Simulation summary

## Ba2Ir9Al9 [Amm2]
r2SCAN+rVV10 results
magnetic moment: 0.0 μ_B/atom

## In5P8S5 [No. 5]
optB86b-vdW results
magnetic moment: 0.0 μ_B/atom